Ag3Cu3P2S8 (#1), p-type carriers | r2SCAN + SOC | maximum S²σ/τ at 300 K for abs(S) ≥ 100 μV/K: 5.0 ×10¹⁰ W/(m K² s)
ZrHg3 (#221) | PBEsol + SOC | superconducting energy gap: 0.13 meV | superconducting London penetration depth: 60 nm | coherence length: 440 nm | renormalized Sommerfeld coefficient γ0(1 + λep): 12 mJ/(K² mol of formula units) | total DOS at the Fermi level (both spins): 0.80 per eV per atom | ħω_p: 4.1 eV